TiNi<sub>2</sub>AuZn<sub>2</sub> (P4mm, no. 99) (-2.4% biaxial strain in the (100) plane, other dimensions held) was studied in WC, where its average DOS within approximately ±0.2 eV of the Fermi level equals 0.703 states/eV per atom.

monoclinic CeCu₃GaAl (P2/m) was studied in DFT (PBEsol) (remark: doubtful), where its average DOS within approximately ±0.2 eV of the Fermi level equals 0.901 states/eV per atom.